Calculated properties

Q: What does DFT (PBEsol) give for cubic CaTiO3 (Pm-3m)?
A: The crystallographic density Dx is 3.992 g/cm3, the ⟨dNN⟩ is 2.078 angstrom, the unit-cell parameter a is 3.838 angstrom and the average Ca-site bond length (12 nearest neighbors) is 2.714 angstrom.
In experiments on it, a = 3.81 Å (perovskite (E2_1), indexed as cubic perovskite type). In experiments on CaTiO3 (Pnma), the density is 4.02 g/cm³ (298 K).